Formula  Space group  Case  experimental value  Theory  Result
ScIn2Al2N5  Cm  -  -  DSH  computed E_gap 3.08 eV
SbAsTe3  C2/m  Pb substitutional on Sb (Pb(Sb)), 1 of 6 replaced  -  LDA  computed gap between the highest occupied and lowest unoccupied levels 0.000 eV
NdCo2B2  I4/mmm  (100) facet, slab thickness = 3.5 Å  -  rMS-RPBEl  average DOS within approximately ±0.2 eV of the Fermi level 3.351 states/eV per atom; electron spin polarization in an energy window around E_F 78.36 %; maximum spin magnetic moment on a single atom 3.033 μ_B
Na2TlAs  P2_1/m  (010) facet, slab thickness = 9.1 Å  -  r2SCAN  VBM depth below vacuum 3.34 eV
Bi2In2Sb2Te9  C2/m  -  -  r2SCAN+D3(BJ)  average layer spacing d_avg 10.31 Å
Y4ScAg5  P4/mmm  -  -  r2SCAN  average DOS within approximately ±0.2 eV of the Fermi level 0.602 states/eV per atom
Fr2CuF6  Fm-3m  -  -  PBEsol  electron spin polarization in an energy window around E_F 82.92 %; maximum spin magnetic moment on a single atom 0.498 μ_B
PtPd3Te8  P-3m1  -  -  r2SCAN  unit-cell edge length a 4.068 Å; unit-cell parameter c 21.07 Å; density ρ 8.445 g cm⁻³; mean nearest-neighbour distance 2.716 Å; shortest interatomic distance 2.709 Å
Ag2In2STe2Se  C2  -  -  r2SCAN  computed E_gap 0.60 eV
BiF3  P-3c1  (0001) facet, slab thickness = 3.6 Å  -  PBEsol+D3  VBM depth below vacuum 8.07 eV
β-CsBiS2  -  neutral vacant Cs site (Va(Cs)), 32-atom host supercell  undoped CsBiS2 (β, CsSbS2 type, P21/c): band gap = 1.43 eV  DD-PBE0  computed largest energy gap near the Fermi level 1.564 eV; computed gap between the highest occupied and lowest unoccupied levels 0.719 eV; total spin magnetic moment of the cell 1 μ_B; maximum spin magnetic moment on a single atom 0.165 μ_B
ScTiNi2  P4/mmm  (110) facet, slab thickness = 8.5 Å  -  r2SCAN  γ_surf 1.50 J/m²